Calculated properties

formula & symmetry & theory & result \\
\hline
In5Ga5Sn & P-6m2 & r²SCAN & Ga 4p electron count per atom (filled states) 1.9; EF-referenced center of mass of the occupied Ga 4p partial DOS -4.19 eV; Sn 5s electron count per atom (filled states) 1.5; EF-referenced center of mass of the occupied Sn 5s partial DOS -6.62 eV; Sn 5p electron count per atom (filled states) 2.4; EF-referenced center of mass of the occupied Sn 5p partial DOS -2.66 eV \\
Ti4CO & I41md, No. 109 & r²SCAN & Ti 3d electron count per atom (filled states) 2.8; EF-referenced center of mass of the occupied Ti 3d partial DOS -1.95 eV; C 2p electron count per atom (filled states) 3.4; EF-referenced center of mass of the occupied C 2p partial DOS -3.86 eV; O 2p electron count per atom (filled states) 4.9; EF-referenced center of mass of the occupied O 2p partial DOS -7.70 eV \\
La2PdSi3 & P6/mmm, No. 191 & r²SCAN & La 5d electron count per atom (filled states) 2.1; EF-referenced center of mass of the occupied La 5d partial DOS -2.38 eV; La 4f electron count per atom (filled states) 0.2; EF-referenced center of mass of the occupied La 4f partial DOS -1.90 eV; Pd 4d electron count per atom (filled states) 9.2; EF-referenced center of mass of the occupied Pd 4d partial DOS -3.73 eV \\
Y12Pd6In & Im-3 & r²SCAN & In 5p electron count per atom (filled states) 2.8; EF-referenced center of mass of the occupied In 5p partial DOS -1.49 eV \\
Cu6Zn5Ge & P2/m, No. 10 & r²SCAN & Cu 3d electron count per atom (filled states) 9.8; EF-referenced center of mass of the occupied Cu 3d partial DOS -3.57 eV; Zn 3d electron count per atom (filled states) 10; EF-referenced center of mass of the occupied Zn 3d partial DOS -7.90 eV; Ge 4s electron count per atom (filled states) 1.7; EF-referenced center of mass of the occupied Ge 4s partial DOS -9.29 eV \\
Sc2Ni2Sn & Cmmm & r²SCAN & Sc 3d electron count per atom (filled states) 1.9; EF-referenced center of mass of the occupied Sc 3d partial DOS -2.19 eV; Ni 3d electron count per atom (filled states) 8.9; EF-referenced center of mass of the occupied Ni 3d partial DOS -2.03 eV; Sn 5s electron count per atom (filled states) 1.5; EF-referenced center of mass of the occupied Sn 5s partial DOS -7.82 eV \\
C12H18N4O & P-1, No. 2 & r²SCAN+rVV10 & C 2p electron count per atom (filled states) 2.8; occupied C 2p band center relative to the valence band maximum -4.54 eV; H 1s electron count per atom (filled states) 0.6; occupied H 1s band center relative to the valence band maximum -4.80 eV; O 2p electron count per atom (filled states) 4.7; occupied O 2p band center relative to the valence band maximum -3.16 eV \\
LaPd2P2 & I4/mmm, No. 139 & r²SCAN & La 5d electron count per atom (filled states) 2.1; EF-referenced center of mass of the occupied La 5d partial DOS -3.31 eV; La 4f electron count per atom (filled states) 0.2; EF-referenced center of mass of the occupied La 4f partial DOS -2.21 eV; Pd 4d electron count per atom (filled states) 9.2; EF-referenced center of mass of the occupied Pd 4d partial DOS -3.55 eV \\
Fr2NaInBi2 & Ibam, No. 72 & r²SCAN+rVV10 & In 5s electron count per atom (filled states) 1.2; occupied In 5s band center relative to the valence band maximum -5.11 eV; In 5p electron count per atom (filled states) 1.9; Bi 6s electron count per atom (filled states) 1.7; occupied Bi 6s band center relative to the valence band maximum -10.15 eV; Bi 6p electron count per atom (filled states) 4.1 \\
Mg2Pd9Ag & P4/mmm, No. 123 & r²SCAN & Pd 4d electron count per atom (filled states) 9.4; EF-referenced center of mass of the occupied Pd 4d partial DOS -2.48 eV; Ag 4d electron count per atom (filled states) 9.8; EF-referenced center of mass of the occupied Ag 4d partial DOS -4.44 eV \\
YNiRhGa2 & P4/nmm, No. 129 & r²SCAN & Ga 4s electron count per atom (filled states) 1.2; EF-referenced center of mass of the occupied Ga 4s partial DOS -6.85 eV; Ga 4p electron count per atom (filled states) 2.3; EF-referenced center of mass of the occupied Ga 4p partial DOS -2.98 eV \\
La6GeSb2S3 & C2/m, No. 12 & r²SCAN+rVV10 & La 5d electron count per atom (filled states) 2.0; La 4f electron count per atom (filled states) 0.2; EF-referenced center of mass of the occupied La 4f partial DOS -2.05 eV; Ge 4s electron count per atom (filled states) 1.3; EF-referenced center of mass of the occupied Ge 4s partial DOS -7.53 eV; Ge 4p electron count per atom (filled states) 3.0 \\
BiNbO4 & I41/a & r²SCAN & O 2p electron count per atom (filled states) 4.9; occupied O 2p band center relative to the valence band maximum -2.85 eV \\
TiNbS4 & C2/m, No. 12 & r²SCAN+rVV10 & Ti 3d electron count per atom (filled states) 2.7; EF-referenced center of mass of the occupied Ti 3d partial DOS -3.50 eV; Nb 4d electron count per atom (filled states) 3.9; S 3p electron count per atom (filled states) 4.5; EF-referenced center of mass of the occupied S 3p partial DOS -3.55 eV \\
K2CuCrSe4 & Fddd, No. 70 & r²SCAN+rVV10 & K 3p electron count per atom (filled states) 6.0; EF-referenced center of mass of the occupied K 3p partial DOS -13.87 eV; Cu 3d electron count per atom (filled states) 9.6; EF-referenced center of mass of the occupied Cu 3d partial DOS -2.53 eV; Cr 3d electron count per atom (filled states) 5.0; EF-referenced center of mass of the occupied Cr 3d partial DOS -2.55 eV \\
SrAu8Al4 & I4/mmm, No. 139 & r²SCAN & Au 5d electron count per atom (filled states) 9.7; EF-referenced center of mass of the occupied Au 5d partial DOS -5.04 eV; Al 3p electron count per atom (filled states) 2.6; EF-referenced center of mass of the occupied Al 3p partial DOS -4.27 eV \\